Calculated properties

Crystal, Case, Theory, Remark, "Adsorption energy for molecular (undissociated) adsorption, negative if favourable [eV]"
amorphous Si3N4 surface with 4.3 NH2 nm⁻² and 4.3 NH nm⁻², "bis(ethylcyclopentadienyl)ruthenium adsorbed on a full inhibitor layer of acetylacetone (enol) (bound by Hacac + NH2* → C5H7O2* + NH3; 3.4 per nm²), less one molecule per cell,, 1.16 nm² cell", r2SCAN+rVV10, not checked against measurements; one patch of a glass that a learned potential made; the slab has a lower form, -0.85
hydrogen-passivated Si0.5Ge0.5(100)-(2×1) surface with a single H on every dimer atom, "Si2H6 adsorbed, 1.22 nm² cell", rev-vdW-DF2//r2SCAN+rVV10, not checked against measurements; one random arrangement of the alloy, -0.35
OH-terminated amorphous HfO2 (6.7 OH nm⁻²), "2,2,6,6-tetramethyl-3,5-heptanedione (enol) adsorbed, 2.39 nm² cell", HSE06-D3(BJ)//r2SCAN+rVV10, not checked against measurements; one patch of a glass that a learned potential made, -1.77
a-Al2O3 with 7.2 F/nm², "HfCl4 adsorbed, 1.11 nm² cell", HSE06-D3(BJ)//r2SCAN+rVV10, not checked against measurements; includes a rearrangement of the surface; one patch of a glass that a learned potential made; the slab has a lower form, -1.68
"methylated amorphous SiO2 (a model of SiOCH), with 2.8 Si-CH3 and 1.4 OH per nm², carrying the product of O-H* + Ru(dmbd)(CO)3 → O-Ru(CO)3(dmbd·H)*", "H2 adsorbed, 1.45 nm² cell", r2SCAN+rVV10, not checked against measurements; one patch of a glass that a learned potential made; the slab may have a lower form, -0.07
bare tungsten(110), "HfCl4 adsorbed on a full inhibitor layer of bis(dimethylamino)dimethylsilane (bound by SiMe2(NMe2)2 → SiC4H12N* + C2H6N*; 1.3 per nm²), 1.48 nm² cell", optB88-vdW//r2SCAN+rVV10, not checked against measurements; it binds more strongly between the inhibitors, -0.52
amorphous WO3 with 4.1 OH per nm² (a model of tungsten's native oxide), "MoCl5 adsorbed on a full inhibitor layer of butanethiol (bound by BuSH + OH* → C4H9S* + H2O; 4.1 per nm²), 1.46 nm² cell", r2SCAN+rVV10, not checked against measurements; one patch of a glass that a learned potential made, -0.67
bare copper(111), "tetrakis(dimethylamido)hafnium adsorbed on a full inhibitor layer of iodoethane (bound by EtI → C2H5* + I*; 2.7 per nm²), less one molecule per cell,, 1.48 nm² cell", rev-vdW-DF2//r2SCAN+rVV10, not checked against measurements, -0.91
bare ruthenium(0001), "RuO4 adsorbed on a full inhibitor layer of 3-hexyne (bound by hexyne → C6H9* + ½ H2; 3.2 per nm²), less one molecule per cell,, 1.57 nm² cell", r2SCAN+rVV10, not checked against measurements, -4.02
bare molybdenum(110), "MoCl5 adsorbed on a full inhibitor layer of pinacolborane (bound by HBpin → BC6H12O2* + ½ H2; 2.6 per nm²), less one molecule per cell,, 1.54 nm² cell", optB88-vdW//r2SCAN+rVV10, not checked against measurements, -6.27